## La2 N1 P1 Se4 (space group P2_1, #4)
r2SCAN+rVV10 results
formation enthalpy: -1.52 eV/atom

## Cr3 Sn5 Y2 (space group Ibam, #72)
r2SCAN results
crystal density: 6.72 g/cm^3
E_hull (compound itself excluded from the hull): 172 meV atom⁻¹
cohesive energy: 3.71 eV/atom
DOS(E_F): 0.48 per eV per atom

## Ba4Sb2S (space group I-42d)
r2SCAN+rVV10 results
crystal density: 5.15 g/cm^3
E_hull (compound itself excluded from the hull): 29 meV atom⁻¹
cohesive energy: 4.12 eV/atom

## Fe1 Ru1 Y5 (space group Cc, #9)
r2SCAN results
crystal density: 5.42 g/cm^3
E_hull (compound itself excluded from the hull): 92 meV atom⁻¹
cohesive energy: 4.59 eV/atom
DOS(E_F): 0.80 per eV per atom

## H12 O12 Sc1 Y3 (space group Pm, #6)
r2SCAN+rVV10 results
bulk modulus B: 89 GPa

## CuFeBr4 (space group P-42c)
r2SCAN+U+rVV10 results
volume: 27.7 Å³ per atom

## Nb3 Te5 (space group C2/m, #12)
r2SCAN+rVV10 results
crystal density: 7.33 g/cm^3
cohesive energy: 4.65 eV/atom
DOS(E_F): 0.30 per eV per atom

## B1 Mg7 (space group C2/m, #12)
r2SCAN results
magnetization M: 0.00 μB/atom